Computed values

| crystal | symmetry | functional | result |
|---|---|---|---|
| In2Pd8La | C2/m | r2SCAN meta-GGA | real part of the dielectric function at 633 nm -2.3; imaginary dielectric function ε2(633 nm) 19 |
| Zn3(TeO3)2Cl2 | C2/m | r2SCAN+rVV10 | average electron effective mass 0.82 m_0 |
| Sn2InMgSe5 | Cmc21 | r2SCAN+rVV10 | DOS at EF 0.17 per eV per atom |
| C8H6ClNO4 | P-1 | HSE06 hybrid DFT | calculated min. direct gap 4.08 eV; calculated SOC-corrected band gap 3.99 eV |